First-principles data

formula; case; theory; remark; result
amorphous Si40O40N18C10H14 cell representing SiOCN with 11 at.% H; reaction Si-O + CH3OH → Si-OCH3 + H-O of one molecule with one Si-O bond, mean from a sample of 3 typical bonds; r²SCAN+rVV10; "barely checked against measurements; the glass is a bond-switching model; probably about 0.2 eV too low, to judge by coupled cluster on molecules; at some sites the attacked bond doesn't fully break; at some sites a higher saddle may lie on the way"; "transition-state energy relative to the gas-phase molecule and pristine glass 2.18 eV; transition-state energy above the molecule's lowest state beside the bond 2.79 eV"
amorphous HfSiO4; reaction Hf-O + CH3OH → Hf-OCH3 + H-O of one molecule with one Hf-O bond, mean over 3 typical bonds; PBE0-D3(BJ) on r²SCAN+rVV10 geometries; "barely checked against measurements; a learned potential made the glass; probably about 0.2 eV too low, to judge by coupled cluster on molecules; the search is unsure in glasses with a metal; at some sites the attacked bond doesn't fully break"; transition-state energy relative to the gas-phase molecule and pristine glass 1.53 eV
Zr2Al2O7 (amorphous); reaction Al-O + H2 → Al-H + H-O of one molecule with one Al-O bond, minimum from a search over such bonds; PBE0-D3(BJ) on r²SCAN+rVV10 geometries; "barely checked against measurements; a learned potential made the glass; probably about 0.2 eV too low, to judge by coupled cluster on molecules; the search is unsure in glasses with a metal"; transition-state energy relative to the gas-phase molecule and pristine glass 1.12 eV
low-k organosilicate glass (SiCOH) with a 1:3 CH3:Si ratio (Si30C10O55H30 supercell); reaction Si-CH3 + CH3OH → Si-OCH3 + CH4 of one molecule with one Si-CH3 bond, minimum from a search over such bonds; r²SCAN on r²SCAN+rVV10 geometries; "barely checked against measurements; the glass is a bond-switching model; probably about 0.2 eV too low, to judge by coupled cluster on molecules"; transition-state energy relative to the gas-phase molecule and pristine glass 1.55 eV
Nb2O5 (amorphous); reaction Nb-O + H2 → Nb-H + H-O of one molecule with one Nb-O bond, minimum from a search over such bonds; r²SCAN+rVV10; "barely checked against measurements; a learned potential made the glass; probably about 0.2 eV too low, to judge by coupled cluster on molecules; the search is unsure in glasses with a metal; reducing the cations instead may be far more favourable; the attacked bond doesn't fully break"; transition-state energy relative to the gas-phase molecule and pristine glass 0.63 eV
OSG network (SiCOH) of composition Si32C16O48H32 whose bridging units are 25% CH2; reaction Si-C + H2S → Si-SH + H-C of one molecule with one Si-C bond, minimum from a search over such bonds; r²SCAN on r²SCAN+rVV10 geometries; "barely checked against measurements; the glass is a bond-switching model; probably about 0.2 eV too low, to judge by coupled cluster on molecules"; transition-state energy relative to the gas-phase molecule and pristine glass 2.06 eV
silicon (100)-(2×1) with a single chlorine on each dimer atom; "etch step Cl(g) → Cl (on its neighbour Si), with none of the surface's bonds parted (the first reaction of Cl• near the C-Si back bond of (*Si)2(*SiCl)CCl; C in place of the reacting Si atom), 1.18 nm² supercell"; r²SCAN+rVV10; "this method missed its lab check on barriers; another bond may react more easily; its electronic state is in doubt; semilocal DFT tends to lower or remove radicals' barriers; the etchant has already bound at the start; the saddle may be that of another motion; without the halogen atom's spin-orbit coupling"; energy of the transition state relative to the isolated reactants -1.30 eV
amorphous Si2N2O with 1.7 NH2, 3.4 OH and 3.4 NH per nm²; etch step (*NH)2(*O)Si(OH) + HCl(g) → (*NH)2SiCl(OH) + *OH (HCl breaking the Si-O back bond), at the Si that starts bonded to O at 1.62, O at 1.66, N at 1.70 and N at 1.73 Å, whose 1.66 Å bond breaks, 1.18 nm² cell; r²SCAN+rVV10; "this method missed its lab check on barriers; a higher saddle may lie on the way; its edge-sharing tetrahedra may be unusually reactive; one patch of a glass that a learned potential made; one site of one small amorphous model; the saddle covers only a later part of the step; the surface is metastable, as it has a lower form"; E(TS) − E(separated reactants) 0.96 eV
amorphous SiO2 with one OH group per six Si atoms (Si36O75H6 model); reaction Si-OH + H2S → Si-SH + H2O of one molecule with one Si-OH bond, local environment of one typical 1.62 Å bond: 4 O around the attacked Si, 1 H and 1 Si on the leaving O, whose remaining bond makes 114° with that bond; PBE0-D3(BJ) on r²SCAN+rVV10 geometries; "barely checked against measurements; the glass is a bond-switching model; probably about 0.2 eV too low, to judge by coupled cluster on molecules; the highest of 2 saddles"; "transition-state energy relative to the gas-phase molecule and pristine glass 1.36 eV; transition-state energy above the molecule's lowest state beside the bond 1.86 eV"
α-cristobalite SiO2(101) with 4.9 single silanols per nm²; "reaction O-Ta(NMe2)4* + OH → O-Ta(NMe2)3(OH)* + NMe2 (ligand's substitution by a radical; following O-H* + Ta(NMe2)5 → O-Ta(NMe2)4* + HNMe2; the grafted Ta is bonded to one O of the surface), 1.63 nm² cell"; ωB97M-V//r²SCAN+rVV10; "not checked against measurements; a lower path may exist; the saddle may be that of another motion"; "apparent activation energy (TS relative to the separated reactants) -1.79 eV; reverse barrier from an intermediate 0.22 eV"
GeSe (amorphous); reaction Ge-Se + H2 → Ge-H + H-Se of one molecule with one Ge-Se bond, attack on Ge bonded to 2 Se and 2 Ge at one representative 2.4 Å bond, leaving Se bonded to 2 Ge, 96° bond angle at that Se; PBE0-D3(BJ) on r²SCAN+rVV10 geometries; "barely checked against measurements; a learned potential made the glass; probably about 0.2 eV too low, to judge by coupled cluster on molecules"; "transition-state energy relative to the gas-phase molecule and pristine glass 2.15 eV; transition-state energy above the molecule's lowest state beside the bond 2.17 eV"
amorphous SrTiO3; reaction Ti-O + NH3 → Ti-NH2 + H-O of one molecule with one Ti-O bond, at one 1.78 Å bond picked as typical, with the attacked Ti bonded to 4 O, and the leaving O to 1 Ti and 3 Sr at angles of 99°, 108° and 133° to the bond; rev-vdW-DF2 on r²SCAN+rVV10 geometries; "barely checked against measurements; a learned potential made the glass; other bonds change too; probably about 0.2 eV too low, to judge by coupled cluster on molecules; the search is unsure in glasses with a metal; the attacked bond doesn't fully break"; transition-state energy relative to the gas-phase molecule and pristine glass 2.00 eV